At the r2SCAN meta-GGA level, Sr3BiO6 (space group R-3) shows a largest atomic moment of 0.17 μB, a magnetisation of 0.07 T, a size of the spin polarisation at Fermi level of 100 % and a lead of parallel spins over the best other order of 12 meV per magnetic atom.

At the r2SCAN meta-GGA level, the Cu$_3$AsO$_4$ (103) surface (space group I-42m) (remark: perhaps lowered by a distortion) shows a surface energy of 0.11 J/m2.